- amorphous SiO₂ with 4.1 OH per 100 Å² of surface, RuO4 adsorbed on a full inhibitor layer of butyltrihydroxysilane (bound by Si(nBu)(OH)3 + H* → SiC4H11O2* + H2O; 2.8 per nm²), 1.45 nm² slab cell, gas phase at 10 Pa: transition-state theory on r2SCAN+rVV10 (remark: not checked against measurements; one patch of a glass that a learned potential made; the slab has a lower form; with estimated vibrations) log10 of the equilibrium fractional coverage by the intact molecule, ignoring reactions (250 °C) -7.7